{"compound": "Ta₂Sc₄Ge₃C₃", "space_group": "C2/c, monoclinic", "method": "DFT (r2SCAN)", "Vzz(Ta) [×10²¹ V/m²]": 7.59, "EFG asymmetry parameter η at the Ta site": 0.20, "absolute value of the nuclear quadrupole coupling constant of tantalum [MHz]": 582, "frequency of the uppermost Ta NQR line [MHz]": 124}
{"compound": "ZrAg₄Se₄", "space_group": "I4̄2m, tetragonal", "method": "r2SCAN+rVV10", "Vzz(Zr) [×10²¹ V/m²]": 1.27, "EFG asymmetry parameter η at the Zr site": 0.00, "absolute value of the nuclear quadrupole coupling constant of zirconium [MHz]": 5.43, "frequency of the uppermost Zr NQR line [MHz]": 1.63, "Vzz(Se) [×10²¹ V/m²]": -3.59, "EFG asymmetry parameter η at the Se site": 0.05}
{"compound": "SrRh2Cu", "space_group": "R3m", "method": "DFT (r2SCAN)", "Vzz(Sr) [×10²¹ V/m²]": -8.90, "EFG asymmetry parameter η at the Sr site": 0.00, "absolute value of the nuclear quadrupole coupling constant of strontium [MHz]": 65.6, "frequency of the uppermost Sr NQR line [MHz]": 10.9, "Vzz(Cu) [×10²¹ V/m²]": 4.43, "EFG asymmetry parameter η at the Cu site": 0.00}
{"compound": "ZrTiRu", "space_group": "Imma", "method": "DFT (r2SCAN)", "Vzz(Zr) [×10²¹ V/m²]": 3.31, "EFG asymmetry parameter η at the Zr site": 0.66, "absolute value of the nuclear quadrupole coupling constant of zirconium [MHz]": 14.1, "frequency of the uppermost Zr NQR line [MHz]": 3.94, "Vzz(Ti) [×10²¹ V/m²]": 3.35, "EFG asymmetry parameter η at the Ti site": 0.36}
{"compound": "Na₃VO₂(HIO₆)·5H₂O", "space_group": "P1̄, triclinic", "method": "r2SCAN+rVV10", "Vzz(V) [×10²¹ V/m²]": -5.07, "EFG asymmetry parameter η at the V site": 0.27, "absolute value of the nuclear quadrupole coupling constant of vanadium [MHz]": 6.38, "frequency of the uppermost V NQR line [MHz]": 1.36, "Vzz(I) [×10²¹ V/m²]": 12.3, "EFG asymmetry parameter η at the I site": 0.17}
{"compound": "AlCrRu₂", "space_group": "P4/mmm, tetragonal", "method": "DFT (r2SCAN)", "Vzz(Ru) [×10²¹ V/m²]": -4.18, "EFG asymmetry parameter η at the Ru site": 0.52, "absolute value of the nuclear quadrupole coupling constant of ruthenium [MHz]": 46.5, "frequency of the uppermost Ru NQR line [MHz]": 13.3, "Vzz(Cr) [×10²¹ V/m²]": 3.23, "EFG asymmetry parameter η at the Cr site": 0.00}
{"compound": "Al₂Zr₂Sc", "space_group": "P4/mbm, tetragonal", "method": "DFT (r2SCAN)", "Vzz(Sc) [×10²¹ V/m²]": 1.89, "EFG asymmetry parameter η at the Sc site": 0.00, "absolute value of the nuclear quadrupole coupling constant of scandium [MHz]": 10.1, "frequency of the uppermost Sc NQR line [MHz]": 2.16, "Vzz(Zr) [×10²¹ V/m²]": -9.77, "EFG asymmetry parameter η at the Zr site": 0.66}
{"compound": "InMg₈", "space_group": "I4/mmm, tetragonal", "method": "DFT (r2SCAN)", "Vzz(In) [×10²¹ V/m²]": -2.40, "EFG asymmetry parameter η at the In site": 0.00, "absolute value of the nuclear quadrupole coupling constant of indium [MHz]": 44.8, "frequency of the uppermost In NQR line [MHz]": 7.46}
{"compound": "SnAgZr", "space_group": "P6₃mc, hexagonal", "method": "DFT (r2SCAN)", "Vzz(Zr) [×10²¹ V/m²]": -11.1, "EFG asymmetry parameter η at the Zr site": 0.00, "absolute value of the nuclear quadrupole coupling constant of zirconium [MHz]": 47.1, "frequency of the uppermost Zr NQR line [MHz]": 14.1, "Vzz(Ag) [×10²¹ V/m²]": 0.82, "EFG asymmetry parameter η at the Ag site": 0.00}
{"compound": "In₃La₅Ba", "space_group": "P6̄2m, hexagonal", "method": "DFT (r2SCAN)", "Vzz(Ba) [×10²¹ V/m²]": 9.51, "EFG asymmetry parameter η at the Ba site": 0.00, "absolute value of the nuclear quadrupole coupling constant of barium [MHz]": 54.2, "frequency of the uppermost Ba NQR line [MHz]": 27.1}
{"compound": "V6WRu", "space_group": "Amm2", "method": "DFT (r2SCAN)", "Vzz(W) [×10²¹ V/m²]": -7.00, "EFG asymmetry parameter η at the W site": 0.52, "Vzz(Ru) [×10²¹ V/m²]": 0.45, "EFG asymmetry parameter η at the Ru site": 0.07, "absolute value of the nuclear quadrupole coupling constant of ruthenium [MHz]": 5.05, "frequency of the uppermost Ru NQR line [MHz]": 1.51}
{"compound": "Ga₂GeSe₆", "space_group": "C2/c, monoclinic", "method": "r2SCAN+rVV10", "Vzz(Ga) [×10²¹ V/m²]": -6.93, "EFG asymmetry parameter η at the Ga site": 0.76, "absolute value of the nuclear quadrupole coupling constant of gallium [MHz]": 28.6, "frequency of the uppermost Ga NQR line [MHz]": 15.6, "Vzz(Ge) [×10²¹ V/m²]": -6.54, "EFG asymmetry parameter η at the Ge site": 0.47}
{"compound": "KNbI3Cl3", "space_group": "R3m", "method": "r2SCAN+rVV10", "Vzz(Cl) [×10²¹ V/m²]": 7.53, "EFG asymmetry parameter η at the Cl site": 0.37, "absolute value of the nuclear quadrupole coupling constant of chlorine [MHz]": 14.9, "frequency of the uppermost Cl NQR line [MHz]": 7.61}
{"compound": "AlBaBrCl₄", "space_group": "C2/m, monoclinic", "method": "r2SCAN+rVV10", "Vzz(Ba) [×10²¹ V/m²]": 7.26, "EFG asymmetry parameter η at the Ba site": 0.76, "absolute value of the nuclear quadrupole coupling constant of barium [MHz]": 41.4, "frequency of the uppermost Ba NQR line [MHz]": 22.6, "Vzz(Al) [×10²¹ V/m²]": 1.23, "EFG asymmetry parameter η at the Al site": 0.71}
{"compound": "Sr4TiN4", "space_group": "P-1", "method": "DFT (r2SCAN)", "Vzz(Ti) [×10²¹ V/m²]": -2.88, "EFG asymmetry parameter η at the Ti site": 0.76, "absolute value of the nuclear quadrupole coupling constant of titanium [MHz]": 17.2, "frequency of the uppermost Ti NQR line [MHz]": 3.46}
{"compound": "potassium nickel(IV) periodate", "space_group": "P312, trigonal", "method": "DFT (r2SCAN)", "Vzz(K) [×10²¹ V/m²]": -3.17, "EFG asymmetry parameter η at the K site": 0.00, "absolute value of the nuclear quadrupole coupling constant of potassium [MHz]": 4.62, "frequency of the uppermost K NQR line [MHz]": 2.31, "Vzz(Ni) [×10²¹ V/m²]": 1.50, "EFG asymmetry parameter η at the Ni site": 0.00}
{"compound": "Au₃Pd₄YO₁₂", "space_group": "Im3̄, cubic", "method": "DFT (r2SCAN)", "Vzz(Y) [×10²¹ V/m²]": 0.00, "Vzz(O) [×10²¹ V/m²]": -14.9, "EFG asymmetry parameter η at the O site": 0.11, "absolute value of the nuclear quadrupole coupling constant of oxygen [MHz]": 9.20, "frequency of the uppermost O NQR line [MHz]": 2.75}
{"compound": "IrMoTi₃", "space_group": "Cmcm, orthorhombic", "method": "DFT (r2SCAN)", "Vzz(Mo) [×10²¹ V/m²]": -1.39, "EFG asymmetry parameter η at the Mo site": 0.26, "absolute value of the nuclear quadrupole coupling constant of molybdenum [MHz]": 0.740, "frequency of the uppermost Mo NQR line [MHz]": 0.219}
{"compound": "NiCoMo₂", "space_group": "Pmm2, orthorhombic", "method": "DFT (r2SCAN)", "Vzz(Co) [×10²¹ V/m²]": 0.95, "EFG asymmetry parameter η at the Co site": 0.77, "absolute value of the nuclear quadrupole coupling constant of cobalt [MHz]": 9.63, "frequency of the uppermost Co NQR line [MHz]": 1.93, "Vzz(Ni) [×10²¹ V/m²]": -1.25, "EFG asymmetry parameter η at the Ni site": 0.65}
{"compound": "Ga₅CuS₈", "space_group": "C2, monoclinic", "method": "DFT (r2SCAN)", "Vzz(Cu) [×10²¹ V/m²]": 0.81, "EFG asymmetry parameter η at the Cu site": 0.70, "absolute value of the nuclear quadrupole coupling constant of copper [MHz]": 4.32, "frequency of the uppermost Cu NQR line [MHz]": 2.33}
{"compound": "Zn₂Sc₆CN", "space_group": "Fm3̄m, cubic", "method": "DFT (r2SCAN)", "Vzz(Sc) [×10²¹ V/m²]": -8.84, "EFG asymmetry parameter η at the Sc site": 0.00, "absolute value of the nuclear quadrupole coupling constant of scandium [MHz]": 47.0, "frequency of the uppermost Sc NQR line [MHz]": 10.1, "Vzz(Zn) [×10²¹ V/m²]": 0.00, "Vzz(C) [×10²¹ V/m²]": 0.00}
{"compound": "Y2Rh2Cu", "space_group": "C2/c", "method": "DFT (r2SCAN)", "Vzz(Y) [×10²¹ V/m²]": 6.20, "EFG asymmetry parameter η at the Y site": 0.39, "Vzz(Rh) [×10²¹ V/m²]": -13.7, "EFG asymmetry parameter η at the Rh site": 0.87, "Vzz(Cu) [×10²¹ V/m²]": -3.83, "EFG asymmetry parameter η at the Cu site": 0.58}
{"compound": "Sc₃P", "space_group": "Cmcm, orthorhombic", "method": "DFT (r2SCAN)", "Vzz(P) [×10²¹ V/m²]": -2.11, "EFG asymmetry parameter η at the P site": 0.62}
{"compound": "CsBiMo2O8", "space_group": "P-3", "method": "DFT (r2SCAN)", "Vzz(Cs) [×10²¹ V/m²]": -4.74, "EFG asymmetry parameter η at the Cs site": 0.00, "absolute value of the nuclear quadrupole coupling constant of cesium [MHz]": 0.393, "frequency of the uppermost Cs NQR line [MHz]": 0.084, "Vzz(Bi) [×10²¹ V/m²]": -3.37, "EFG asymmetry parameter η at the Bi site": 0.00}
{"compound": "WRh2Zn2", "space_group": "Cmmm", "method": "DFT (r2SCAN)", "Vzz(W) [×10²¹ V/m²]": 4.77, "EFG asymmetry parameter η at the W site": 0.36, "Vzz(Rh) [×10²¹ V/m²]": 3.76, "EFG asymmetry parameter η at the Rh site": 0.23, "Vzz(Zn) [×10²¹ V/m²]": -1.65, "EFG asymmetry parameter η at the Zn site": 0.06}
{"compound": "V2MnGe", "space_group": "Ama2", "method": "DFT (r2SCAN)", "Vzz(Mn) [×10²¹ V/m²]": 1.26, "EFG asymmetry parameter η at the Mn site": 0.06, "absolute value of the nuclear quadrupole coupling constant of manganese [MHz]": 10.0, "frequency of the uppermost Mn NQR line [MHz]": 3.01, "Vzz(Ge) [×10²¹ V/m²]": 2.71, "EFG asymmetry parameter η at the Ge site": 0.88}
{"compound": "Ga₂ZnLa₂", "space_group": "C2/m, monoclinic", "method": "DFT (r2SCAN)", "Vzz(Zn) [×10²¹ V/m²]": 3.16, "EFG asymmetry parameter η at the Zn site": 0.55, "absolute value of the nuclear quadrupole coupling constant of zinc [MHz]": 9.31, "frequency of the uppermost Zn NQR line [MHz]": 2.65}
{"compound": "Cu₈Mg₃Sc", "space_group": "P3m1, trigonal", "method": "DFT (r2SCAN)", "Vzz(Sc) [×10²¹ V/m²]": -0.94, "EFG asymmetry parameter η at the Sc site": 0.00, "absolute value of the nuclear quadrupole coupling constant of scandium [MHz]": 4.99, "frequency of the uppermost Sc NQR line [MHz]": 1.07}
{"compound": "Cu2Ge3O8", "space_group": "C2/m", "method": "r2SCAN+U", "Vzz(Cu) [×10²¹ V/m²]": -23.5, "EFG asymmetry parameter η at the Cu site": 0.01, "absolute value of the nuclear quadrupole coupling constant of copper [MHz]": 125, "frequency of the uppermost Cu NQR line [MHz]": 62.5}
{"compound": "Cs3Y2NpS6", "space_group": "C2/m", "method": "r2SCAN+rVV10", "Vzz(Y) [×10²¹ V/m²]": 2.38, "EFG asymmetry parameter η at the Y site": 0.01}
{"compound": "SnGaAu₆", "space_group": "R3̄, rhombohedral", "method": "DFT (r2SCAN)", "Vzz(Ga) [×10²¹ V/m²]": -7.91, "EFG asymmetry parameter η at the Ga site": 0.01, "absolute value of the nuclear quadrupole coupling constant of gallium [MHz]": 32.7, "frequency of the uppermost Ga NQR line [MHz]": 16.4, "Vzz(Sn) [×10²¹ V/m²]": 15.5, "EFG asymmetry parameter η at the Sn site": 0.04}
{"compound": "ZnCo", "space_group": "P4/mmm, tetragonal", "method": "DFT (r2SCAN)", "Vzz(Co) [×10²¹ V/m²]": -4.05, "EFG asymmetry parameter η at the Co site": 0.00, "absolute value of the nuclear quadrupole coupling constant of cobalt [MHz]": 41.1, "frequency of the uppermost Co NQR line [MHz]": 8.82, "Vzz(Zn) [×10²¹ V/m²]": -4.24, "EFG asymmetry parameter η at the Zn site": 0.00}